Task: estimate the HSE06 result for H_i in a-Ga-Zn-O (Ga:Zn = 2:1) (number of atoms: 168, sample index: 1, Fermi level: CBM, reference: ½H2) (remark: a learned potential made the glass; the activation energy is too high, to judge by measurements).
Answer: lowest formation energy plus long-range migration barrier (charge +1) 1.04 eV

Task: estimate the DD-PBE0 result for interstitial H in amorphous Sn-Zn oxide (Sn:Zn = 1:1) (155-atom sample no. 5, Fermi level at the conduction band minimum, against ½H2) (remark: a learned potential made the glass; the activation energy is too high, to judge by measurements on In-Ga-Zn oxides).
Answer: lowest formation energy plus long-range migration barrier (charge +1) 0.47 eV

Task: estimate the r²SCAN result for H_i in amorphous InGaZnO4 with a low mass density of 4.75 g/cm³ (sample-averaged, EF = CBM, ½H2 reference) (remark: a learned potential made the glass; the activation energy is too high, to judge by measurements).
Answer: lowest formation energy plus long-range migration barrier (charge +1) 0.28 eV

Task: estimate the HSE06 (relaxed in HSE06) result for interstitial hydrogen in amorphous indium gallium zinc oxide (In:Ga:Zn = 3:1:2) (number of atoms: 168, sample index: 5, Fermi level: CBM, reference: ½H2) (remark: a learned potential made the glass; the activation energy is too high, to judge by measurements).
Answer: lowest formation energy plus long-range migration barrier (charge +1) 0.11 eV

Q: What does HSE06 (relaxed in HSE06) give for H_i in a-In-Ti-O (In:Ti = 5:1) (number of atoms: 155, sample index: 2, Fermi level: CBM, reference: ½H2) (remark: a learned potential made the glass; the activation energy is too high, to judge by measurements on In-Ga-Zn oxides)?
A: The lowest formation energy plus long-range migration barrier (charge +1) is 0.26 eV.

Task: estimate the DD-PBE0 result for H_i in a-In-Ge-O (In:Ge = 5:1) (number of atoms: 155, sample index: 4, Fermi level: CBM, reference: ½H2) (remark: a learned potential made the glass; the activation energy is too high, to judge by measurements on In-Ga-Zn oxides).
Answer: lowest formation energy plus long-range migration barrier (charge +1) 0.11 eV

Task: estimate the HSE06 result for interstitial H in amorphous In-Ga-Sn-Zn oxide (In:Ga:Sn:Zn = 2:1:1:2) (number of atoms: 145, sample index: 5, Fermi level: CBM, reference: ½H2) (remark: a learned potential made the glass; the activation energy is too high, to judge by measurements on In-Ga-Zn oxides).
Answer: lowest formation energy plus long-range migration barrier (charge +1) 0.01 eV

Q: What does DD-PBE0 give for interstitial hydrogen in amorphous indium aluminum zinc oxide (In:Al:Zn = 3:1:2) (number of atoms: 154, sample index: 2, Fermi level: CBM, reference: ½H2) (remark: a learned potential made the glass; the activation energy is too high, to judge by measurements on In-Ga-Zn oxides)?
A: The lowest formation energy plus long-range migration barrier (charge +1) is 0.62 eV.

Task: estimate the HSE06 (relaxed in HSE06) result for H_i in a-In-Ga-O (In:Ga = 1:1) (number of atoms: 180, sample index: 1, Fermi level: CBM, reference: ½H2) (remark: a learned potential made the glass; the activation energy is too high, to judge by measurements).
Answer: lowest formation energy plus long-range migration barrier (charge +1) 0.16 eV

Q: What does r²SCAN give for vacant O site in amorphous In–Ga oxide (In:Ga = 3:1) (number of atoms: 180, sample index: 6, Fermi level: CBM, reference: ½O2) (remark: a learned potential made the glass; not checked against measurements; corrected for the glass's own relaxation)?
A: The lowest formation energy plus long-range migration barrier (charge +2) is 2.71 eV.

Q: What does HSE06 give for interstitial hydrogen in amorphous indium gallium magnesium oxide (In:Ga:Mg = 1:1:1) (sample-averaged, EF = CBM, ½H2 reference) (remark: a learned potential made the glass; the activation energy is too high, to judge by measurements on In-Ga-Zn oxides)?
A: The lowest formation energy plus long-range migration barrier (charge +1) is 0.71 eV.

Task: estimate the HSE06 (relaxed in HSE06) result for H_i in a-Ga-Zn-O (Ga:Zn = 1:1) (number of atoms: 162, sample index: 5, Fermi level: CBM, reference: ½H2) (remark: a learned potential made the glass; the activation energy is too high, to judge by measurements).
Answer: lowest formation energy plus long-range migration barrier (charge +1) 0.73 eV